Calculated properties

Y4PtTe (space group Pnma); r2SCAN meta-GGA; bulk modulus: 64 GPa
Mg2MnNb2O8 (space group C2/c); HSE06 hybrid DFT; calculated band gap: 3.99 eV
SrGa₂Se₄ (strontium selenogallate) (space group Cccm); r²SCAN+rVV10; bulk modulus: 36 GPa
ScO (space group Pmmn); r2SCAN meta-GGA; volume: 14.4 Å³/atom
Hg₃Te₂Se (space group Cc); r²SCAN+rVV10; bulk modulus: 46 GPa
AgCdGaTe₃(010) surface (space group Cm); HSE06, as a correction to r²SCAN+rVV10; ionisation energy by HSE06: 5.16 eV; electron affinity by HSE06 at the most stable face: 4.41 eV
Ho8Cr7O28(SO4) (space group I222); r²SCAN+U; density: 5.98 g/cm³; energy above competing phases: 8 meV/atom
CaPt₂Zn₄(100) surface (space group P4₂/mnm); RPBE; adsorption energy of H by RPBE: 0.00 eV
La3ZnO (space group Imma); r2SCAN meta-GGA; volume: 25.2 Å³/atom
Ba₂₄Zr₅WO₃₆ (space group P3̄); r2SCAN meta-GGA (remark: the magnetic order is undecided); net moment: 0.03 μB/atom
Ca₂PdIn₈ (space group P4/mmm); r2SCAN meta-GGA; calculated band gap: 0.00 eV
padmaite (BiPdSe); r²SCAN+rVV10; bulk modulus: 92 GPa
AlGeTe3 (space group R-3), carriers: holes; HSE06 hybrid DFT; hole mass in HSE06, in the lightest direction: 0.21 mₑ; assured density-of-states mass of the holes in HSE06: 0.72 mₑ; complexity factor of the holes in HSE06: 4.6; assured complexity factor of the holes in HSE06: 3.8; least vertical distance from the holes' band to the next, near its edge, in HSE06: 0.24 eV
TaFeSi₂(103) surface (space group Immm); r2SCAN meta-GGA; surface energy: 2.15 J/m2
Th5Pd2 (space group C2/c); DFT-LDA; bulk modulus: 83 GPa
HfZrNiP (space group P21/m), (111) surface, no spin; r2SCAN meta-GGA; work function: 3.83 eV
β-hafnium nitride bromide (space group R3̄m), scheme: MBD-FI, parts: layers; HSE06 without dispersion (on r²SCAN+rVV10's structures); exfoliation energy in HSE06 without a dispersion term: -2.7 meV/Å²
AgGa₃₂SiBi₁₆P₁₅ (space group P2), spin-restricted; r²SCAN+rVV10; density: 6.33 g/cm³; cohesive energy: 3.22 eV/atom
Sc9Al3N2 (space group P4/mmm); r2SCAN meta-GGA; bulk modulus: 94 GPa
RuSb (space group Pnma), (101) surface; GGA-PBEsol; surface energy: 1.45 J/m2
Ni₈GeSi₇ (space group P1̄); r2SCAN meta-GGA; adsorption energy of COOH by r2SCAN: -1.32 eV; adsorption energy of HCOO by r2SCAN: -2.57 eV
HfTiC₂ (space group R3̄m), Ne in an interstitial position; r2SCAN meta-GGA; binding energy of one added Ne atom: -8.34 eV; volume that one added Ne atom takes up: 15.5 Å³; change of the cell's net moment with one Ne atom added: 0.00 μB
K24Ag7InF48 (space group P-1); r2SCAN meta-GGA; volume: 16.5 Å³/atom
Sr₂Au₃Bi (space group Fmmm); r2SCAN meta-GGA; shear modulus: 16 GPa; Young's modulus: 42 GPa
β-NaFeO2-type zinc germanium nitride; the study of doping limits (r²SCAN, against HSE06's band edges); n-type doping limit below the conduction-band bottom: -0.02 eV; p-type doping limit above the valence-band top: 1.23 eV; higher doping limit: 1.23 eV
Dy₅Bi₄Te (space group I4/m); r²SCAN+rVV10; bulk modulus: 64 GPa
TiSnO₄ (space group P2₁2₁2); HSE06 hybrid DFT; net moment: 0.00 μB/atom
Ba₂Ru₇O₁₈ (space group P1̄); r²SCAN+U; density: 6.43 g/cm³; energy above competing phases: 14 meV/atom
double perovskite Ca₂ScSbO₆(111̄) surface; r2SCAN meta-GGA; surface energy: 1.42 J/m2
BaPd₃Al₂ (space group P6/mmm); r2SCAN meta-GGA; energy of formation: -0.80 eV/atom
inverse spinel magnesium orthotitanate(211) surface (space group Imma); r2SCAN meta-GGA; surface energy: 1.35 J/m2
Ti₂Mn₄Al₃ (space group P3̄m1); r2SCAN meta-GGA; density: 5.15 g/cm³; energy above competing phases: 23 meV/atom; cohesive energy: 3.99 eV/atom; states at Fermi level: 0.46 per eV per atom